Computed values

compound; space group; method; result; experiment
hexagonal V₂Fe₃Ge; P6₃/mmc, #194; DFT-r2SCAN; V/N 12.9 Å³/atom; -
triclinic LiTl(IO₃)₄; P1̄, #2; r2SCAN+rVV10; "shortest I–O bond length 1.80 Å; shortest Li–O bond length 2.09 Å; shortest Tl–O bond length 2.21 Å"; -
tetragonal HfMnRhPt; I4̄m2, #119; DFT-r2SCAN; "saturation magnetisation μ_0M_s 0.86 T; DOS spin polarization at EF -14 %"; -
LaAu12; I4/mmm; DFT-r2SCAN; "shear elastic modulus 20.6 GPa; E 58.6 GPa; Poisson's ratio σ 0.42; density ρ 16.5 g/cc; bulk modulus of elasticity 128 GPa; universal anisotropy index A^U 0.89"; -
rhombohedral Na₃Ag₃MnCl₈; R3̄m, #166; DFT-HSE06; maximum absolute site-projected moment within Mn spheres 4.53 μ_B; -
monoclinic BaGa(PO₄)₂; C2/m, #12; DFT-r2SCAN; "saturation magnetisation μ_0M_s 0.072 T; DOS spin polarization at EF -97 %"; -
monoclinic BeAs₂; P2₁/c, #14; r2SCAN shifted to the HSE06 gap; "calculated absorption onset relative to the band gap 0.19 eV; direct absorption onset at α = 10 μm⁻¹ 2.71 eV; direct contribution to the absorption coefficient at 589 nm 4.2 per μm; ideal solar conversion efficiency of a 0.5 micron thick PV cell without phonon-assisted absorption 26.2 %"; -
orthorhombic La₂RhIr₄B₄; Fmmm, #69; DFT-r2SCAN; "La 5d contribution to N(EF) in states per eV per La atom 0.49; La 4f contribution to N(EF) in states per eV per La atom 0.087; Rh 4d contribution to N(EF) in states per eV per Rh atom 0.44; Ir 5d contribution to N(EF) in states per eV per Ir atom 0.19; B 2p contribution to N(EF) in states per eV per B atom 0.12"; -
CuSnBr3; C2/m; DFT-r2SCAN; r2SCAN gap without SOC 1.60 eV; -
C12H8BrCuN2; P-1; r2SCAN+rVV10 shifted to the HSE06 gap; "calculated absorption onset relative to the band gap 0.03 eV; direct absorption onset at α = 10 μm⁻¹ 2.71 eV; direct contribution to the absorption coefficient at 589 nm 0.00 per μm; ideal solar conversion efficiency of a 0.5 micron thick PV cell without phonon-assisted absorption 15.9 %"; -
trigonal SrEuAu₂P₂; P3̄m1, #164; DFT-r2SCAN; calculated bandgap energy 0.00 eV; -
CsK3Cd2Sn2; Pm; DFT-r2SCAN; "hole effective mass mh* at 20° from [001] 0.69 mₑ; b-axis hole effective mass 1.8 mₑ; mh* (20° from a*) 5.0 mₑ"; -
Ba3CdSb2O9; P-3m1; DFT-r2SCAN; "density of states effective mass for electrons 0.22 mₑ; Nc at 300 K 2.5e+18 cm⁻³; energy separation to the next conduction band 4.31 eV; effective mass of a hole (m*h) 2.3 mₑ; hole density-of-states effective mass 6.3 mₑ; valence band effective density of states Nv at 300 K 4e+20 cm⁻³"; -
Pt2ZrSi; Cmcm; DFT-r2SCAN; "CIE L* 78; a* coordinate in CIELAB color space -2; b* 1; CIELAB chroma 2"; -
Sr2Mg12Sn7; P-6; DFT-r2SCAN; N(EF) including spin-orbit coupling 0.17 per eV per atom; -
tetragonal CaZn₂Si₂; I4/mmm, #139; DFT-r2SCAN; "ratio of absorption cross-section to particle volume for a small sphere suspended in water at wavelengths of 400 to 700 nm 8.9 μm²/μm³; ratio of absorption cross-section to particle volume for a small sphere suspended in water at wavelengths of 700 to 1350 nm 4.9 μm²/μm³"; -
orthorhombic Cs₂Al₂As₂O₇; Imm2, #44; DFT-r2SCAN; "density of states effective mass for electrons 1.6 mₑ; Nc at 300 K 5.2e+19 cm⁻³; energy separation to the next conduction band 0.99 eV; effective mass of a hole (m*h) 4.7 mₑ; hole density-of-states effective mass 9.6 mₑ; valence band effective density of states Nv at 300 K 7.5e+20 cm⁻³"; -
tetragonal Y₂ScGaO; P4/mmm, #123; DFT-r2SCAN; "O NQCC (absolute value) 0.495 MHz; O NQR frequency ν_NQR (highest line) 0.149 MHz"; -
Sr2PtAgN; P4/mmm; DFT-r2SCAN; "shortest Pt–N bond length 1.92 Å; shortest Sr–N bond length 2.71 Å; shortest Sr–Ag bond length 3.32 Å"; -
C9H18ClNO2; P21; r2SCAN+rVV10; "convex hull distance ΔE_hull 107 meV per atom; cohesive energy (E_coh) 4.31 eV/atom; density ρ 1.34 g/cc"; -
monoclinic BaCaTiO₄; P2₁/m, #11; DFT-r2SCAN; "density of states effective mass for electrons 0.72 mₑ; Nc at 300 K 1.5e+19 cm⁻³; energy separation to the next conduction band 0.22 eV; effective mass of a hole (m*h) 3.7 mₑ; hole density-of-states effective mass 7.6 mₑ; valence band effective density of states Nv at 300 K 5.2e+20 cm⁻³"; -
monoclinic Pr₅C₂Br₉; P2₁/c, #14; r2SCAN+rVV10; "density of states effective mass for electrons 4.4 mₑ; Nc at 300 K 2.3e+20 cm⁻³; energy separation to the next conduction band 0.00 eV; effective mass of a hole (m*h) 8.7 mₑ; hole density-of-states effective mass 7.4 mₑ; valence band effective density of states Nv at 300 K 5.1e+20 cm⁻³"; -
rhombohedral ordered ZnTe₀.₅Se₀.₅; R3m, #160; r2SCAN+rVV10; "bandgap pressure coefficient αP 36.7 meV/GPa; calculated volume deformation potential of the band gap aV -2.15 eV; calculated derivative of the smallest direct gap with respect to ln V -2.15 eV; bulk modulus of elasticity 58.5 GPa"; ZnTe0.5Se0.5 (alloy, F-43m): pressure slope of the gap = 76 meV/GPa
Rb3VO2S2; Fmm2; r2SCAN+rVV10; splitting of the top two valence bands 0.19 eV; -
tetragonal BaAg₆Sb₂; P4/mmm, #123; DFT-r2SCAN; "mean Bader atomic volume of barium 29.1 Å^3; mean Bader atomic volume of silver 19.6 Å^3; mean Bader atomic volume of antimony 32.4 Å^3"; -
Ba5Sb3Cl; P63/mcm; r2SCAN+rVV10; heat of formation -1.66 eV/atom; -
TiNiAu2; Pmmn; DFT-r2SCAN; "shear elastic modulus 54.3 GPa; E 148 GPa; Poisson's ratio σ 0.36; density ρ 13.8 g/cc; bulk modulus of elasticity 175 GPa; universal anisotropy index A^U 0.24"; -
trigonal Ra₃CdGe₂O₈; P3̄m1, #164; r2SCAN shifted to the HSE06 gap; "long-wavelength refractive index 1.87; ε∞ 3.49; RI at 589 nm 1.90; optical anisotropy Δn in the long-wavelength limit 0.049; birefringence (λ = 589 nm) 0.052; constringence 41"; -
orthorhombic Sr₃Ag₂Au; Cmmm, #65; DFT-r2SCAN; "⟨q_Bader⟩(Sr) 1.31 e; ⟨q_Bader⟩(Ag) -1.20 e; ⟨q_Bader⟩(Au) -1.52 e"; -
tetragonal Y₄TaN₅; I4, #79; DFT-r2SCAN; "EFG tensor eigenvalue Vzz for Y -3.68 ×10²¹ V/m²; electric field gradient asymmetry η at the yttrium nucleus 0.87; EFG tensor eigenvalue Vzz for Ta 33.1 ×10²¹ V/m²; electric field gradient asymmetry η at the tantalum nucleus 0.00; Ta NQCC (absolute value) 2540 MHz; Ta NQR frequency ν_NQR (highest line) 544 MHz"; -
tetragonal Ca₂PdPt₄Ga₃; P4̄m2, #115; DFT-r2SCAN; "unscreened Drude plasma frequency ħω_p 3.68 eV; minimum Drude plasma frequency over polarization directions 3.48 eV; lowest plasmon frequency 12.52 eV; localised surface plasmon Q factor (−ε1/ε2) for 633 nm light 0.33; opaque-surface solar absorptance α_sol 39 %; daylight transmittance of a 10 nm film 29 %"; -
hexagonal Sc₆Sn₂Si; P6̄2m, #189; DFT-r2SCAN; "number of electrons in occupied 3p states per Si atom 3.5; silicon 3p band centre (filled states only, Fermi level at zero) -2.68 eV"; -